Computed values

Q: What does PBEsol on r²SCAN geometries give for an extra K atom in organosilicate glass (SiCOH) with one methyl group to each Si (charge +1, Fermi level at mid-gap, mean over cells' lowest sites) (remark: not checked against measurements; the glass is a bond-switching model)?
A: The solution energy relative to bulk K is -1.25 eV and the solution energy with a gas-phase K atom as reference is -2.18 eV.

Task: estimate the PBE0-D3(BJ) on r²SCAN+rVV10 geometries result for one NH3 molecule in fluorosilicate glass (SiOF) with 7% F (modelled as Si36F8O68) (at one cell's lowest site, centred 2.16 Å from the nearest atom of the undisturbed glass, closest contact H to F 2.01 Å) (remark: not checked against measurements; the glass is a bond-switching model).
Answer: gas insertion energy E_ins (w.r.t. the free gas, negative for binding) -0.44 eV

Q: What does DD-PBE0 on r²SCAN geometries give for interstitial Cu in organosilicate glass (SiCOH) with a CH3/Si ratio of 2/3 (charge -1, Fermi level at mid-gap, mean over cells' lowest sites) (remark: not checked against measurements; the glass is a bond-switching model)?
A: The solution energy with a gas-phase Cu atom as reference is 1.78 eV.

Task: estimate the PBEsol on rescaled r²SCAN geometries result for a C interstitial defect (Cᵢ) in Al₃Ti in I4/mmm, #139 (most stable site, C next to 4 Al and 2 Ti, C taken from CH4 with release of H2) (remark: not checked against measurements).
Answer: E_sol (no ZPE) 1.71 eV and E_sol incl. r2SCAN ZPE 1.17 eV

Task: estimate the PBEsol on rescaled r²SCAN geometries result for interstitial C in CuAl2 in I4/mcm (most stable site, C next to 4 Al, C taken from diamond) (remark: not checked against measurements).
Answer: E_sol (no ZPE) 1.37 eV

Task: estimate the PBEsol on rescaled r²SCAN geometries result for the bound N–vacancy pair, with the vacancy on the Si site, in Ni₃Si in Pm3̄m, #221 (N next to 1 Si and 4 Ni, including the vacancy's formation, N taken from NH3 with release of H2, removed Si referred to the pure element) (remark: not checked against measurements).
Answer: E_sol (no ZPE) 5.95 eV and E_sol incl. r2SCAN ZPE 5.54 eV

Task: estimate the DD-PBE0 on r²SCAN geometries result for an isolated Cu atom dissolved in a-SiO₂ (OH:Si = 1:6) (charge -1, Fermi level at mid-gap, mean over cells' lowest sites) (remark: not checked against measurements; the glass is a bond-switching model).
Answer: solution energy with a gas-phase Cu atom as reference 1.10 eV

Task: estimate the PBEsol on r²SCAN geometries result for an additional Li atom in BPSG containing three B and two P atoms for every 14 Si atoms (charge +1, Fermi level at mid-gap, mean over cells' lowest sites) (remark: not checked against measurements; the glass is a bond-switching model).
Answer: solution energy relative to bulk Li -2.35 eV and solution energy with a gas-phase Li atom as reference -4.03 eV

Task: estimate the r2SCAN result for a Si-for-Mo substitution (Si_{Mo}) in Mo₂N in I4₁/amd, #141 (rich limits set by the pure elements or spontaneous vacancies, ignoring other compounds) (remark: not checked against measurements; the host's order may not be its lowest; the perfect host can distort, which makes this less sure; may not be converged with the cell's size).
Answer: solution energy of Si under Mo-rich conditions, relative to bulk Si 0.21 eV and solution energy of Si under N-rich conditions, relative to bulk Si 0.19 eV

Q: What does r²SCAN on r²SCAN+rVV10 geometries give for one H2O molecule in Si₅₂N₅₆H₁₆ model of Si-rich a-SiN:H with 13% hydrogen content (at one cell's lowest site, centred 2.38 Å from the nearest atom of the undisturbed glass, closest contact H to N 2.06 Å) (remark: not checked against measurements; the glass is a bond-switching model; for the intact gas, which may also react with the glass)?
A: The gas insertion energy E_ins (w.r.t. the free gas, negative for binding) is -0.26 eV.

Task: estimate the PBEsol on rescaled r²SCAN geometries result for N bound to a monovacancy in Ir in Fm3̄m, #225 (N next to 3 Ir, including the vacancy's formation, N taken from N2 gas) (remark: not checked against measurements).
Answer: E_sol (no ZPE) 3.68 eV and E_sol incl. r2SCAN ZPE 3.70 eV

Task: estimate the RPBE on r²SCAN geometries result for a Ru-for-Ta substitution (Ru_{Ta}) in Si₂Ta in P6₂22, #180 (remark: not checked against measurements).
Answer: E_sol(Ru), μ_Ru = E_bulk(Ru), μ_Ta = E_bulk(Ta) 0.68 eV

Task: estimate the HSE06 on r²SCAN geometries result for Rb_i in a-SiN:H ([H] = 20 at.%) (charge +1, Fermi level at mid-gap, mean over cells' lowest sites) (remark: not checked against measurements; the glass is a bond-switching model; the guest binds to a flaw of the glass in some cells).
Answer: solution energy with a gas-phase Rb atom as reference -1.56 eV

Task: estimate the HSE06 on r²SCAN geometries result for an Ru atom inserted into amorphous Hf₂Si₂O₅N₂ (charge +1, Fermi level at mid-gap, mean over cells' lowest sites) (remark: not checked against measurements; a learned potential made the glass).
Answer: solution energy with a gas-phase Ru atom as reference -3.10 eV

Task: estimate the r2SCAN result for a Si-for-C substitution (Si_{C}) in AlCV₂ in P6₃/mmc, #194 (remark: not checked against measurements).
Answer: solution energy of Si relative to bulk Si and diamond 4.21 eV

Task: estimate the r²SCAN+rVV10 on r²SCAN geometries result for an isolated Cu atom dissolved in borosilicate glass (B/Si = 4/15) (charge +1, Fermi level at mid-gap, mean over cells' lowest sites) (remark: not checked against measurements; the glass is a bond-switching model).
Answer: solution energy relative to bulk Cu 2.04 eV and solution energy with a gas-phase Cu atom as reference -2.10 eV

Task: estimate the PBEsol on r²SCAN geometries result for a Zn-for-Sc substitution (Zn_{Sc}) in Al₃Sc in Pm3̄m, #221 (rich limits set by the pure elements or spontaneous vacancies, ignoring other compounds) (remark: not checked against measurements).
Answer: solution energy of Zn under Al-rich conditions, relative to bulk Zn 0.85 eV and solution energy of Zn under Sc-rich conditions, relative to bulk Zn 2.75 eV

Task: estimate the r2SCAN result for a Pt-for-N substitution (Pt_{N}) in HfN in Fm3̄m, #225 (remark: not checked against measurements).
Answer: heat of solution of platinum (references: bulk Pt, N₂) 6.16 eV

Q: What does PBE0-D3(BJ) on r²SCAN+rVV10 geometries give for one Ne atom in hydrogenated a-C containing 36 atom % H (C₉₆H₅₄ supercell) (at one cell's lowest site, centred 2.42 Å from the nearest atom of the undisturbed glass, closest contact Ne to H 2.48 Å) (remark: not checked against measurements; the glass is a bond-switching model)?
A: The gas insertion energy E_ins (w.r.t. the free gas, negative for binding) is -0.04 eV.

Task: estimate the optB86b-vdW on r²SCAN geometries result for a Rh interstitial defect (Rhᵢ) in Si₂Ti in Fddd, #70 (remark: not checked against measurements).
Answer: solution energy of Rh relative to bulk Rh 1.55 eV

Q: What does RPBE on r²SCAN geometries give for a Co-for-C substitution (Co_{C}) in CTi in Fm3̄m, #225 (rich limits set by the pure elements or spontaneous vacancies, ignoring other compounds) (remark: not checked against measurements)?
A: The solution energy of Co under Ti-rich conditions, relative to bulk Co is 3.30 eV and the solution energy of Co under C-rich conditions, relative to bulk Co is 3.80 eV.

Q: What does r2SCAN give for B bound to a monovacancy in Ti in P6₃/mmc, #194 (B next to 12 Ti, including the vacancy's formation, B taken from B2H6 with release of H2) (remark: not checked against measurements)?
A: The E_sol (no ZPE) is 0.98 eV and the ZPE-corrected solution energy is 0.58 eV.

Task: estimate the r²SCAN+rVV10 result for one H2O molecule in organosilicate glass (SiCOH) with two methyl groups to three Si (modelled as Si27C18O45H54) (at one cell's lowest site, centred 2.23 Å from the nearest atom of the undisturbed glass, closest contact H to O 1.88 Å) (remark: not checked against measurements; the glass is a bond-switching model).
Answer: gas insertion energy E_ins (w.r.t. the free gas, negative for binding) -0.52 eV and zero-point energy (ZPE) contribution to the energy of solution 0.10 eV

Q: What does PBEsol on rescaled r²SCAN geometries give for an O interstitial defect (Oᵢ) in Pd₂Si in P6̄2m, #189 (most stable site, O taken from O2 gas) (remark: not checked against measurements)?
A: The E_sol (no ZPE) is -0.13 eV and the E_sol incl. r2SCAN ZPE is -0.12 eV.